First-principles data

compound  case  functional  remark  activation barrier from the separately adsorbed reactants [eV]
surface reaction of acac ligands with adsorbed H₂O to adsorbed Hacac and OH on Mo(111)  Hacac: acetylacetone (enol), acac: acetylacetonate  r2SCAN+rVV10//rev-vdW-DF2  the same calculation in rev-vdW-DF2 missed its lab check  0.20
the reaction Ir(MeCp)(chd)* + O* → Ir(cyclo[CH2CHCHCHCHCH])(MeCp)* + OH* on Ir(211)  chd: 1,3-cyclohexadiene  optB88-vdW//rev-vdW-DF2  the same calculation in rev-vdW-DF2 missed its lab check; a much lower path may exist  1.92
CH₃C(CH)C(CH₂)(CH₃)O* + O* → CH₃C(C)C(CH₂)(CH₃)O* + OH* step on the (0001) surface of Ru  -  optB88-vdW//rev-vdW-DF2  the same calculation in rev-vdW-DF2 missed its lab check  1.39
the reaction CHCHCHC(CH)CHC* + O* → CCHCHC(CH)CHC* + OH* on Rh(111)  -  r2SCAN+rVV10//rev-vdW-DF2  the same calculation in rev-vdW-DF2 missed its lab check; the slab's lower magnetic state isn't used  1.54
OCHNCHO* + O* → OCHNCO* + OH* step on the (111) surface of Cu  -  RPBE//rev-vdW-DF2  -  1.71
reaction TiHI₃* + H* → TiI₃* + H₂* on Al-terminated γ-TiAl(110)  -  rev-vdW-DF2  this method missed its lab check; the saddle is only one stage's, and another may be higher; a lower path, on which other bonds change too, may exist; DFT didn't follow the whole path  1.38
AlH₃Br* + TaBr₄* → TaHBr₄* + AlH₂Br* on Al₃Ta(110) (Al termination)  -  optB88-vdW//rev-vdW-DF2  the same calculation in rev-vdW-DF2 missed its lab check  0.96
the reaction CH3CO* + O* → CH2CO* + OH* on W(110)  -  r2SCAN+rVV10//rev-vdW-DF2  the same calculation in rev-vdW-DF2 missed its lab check  1.53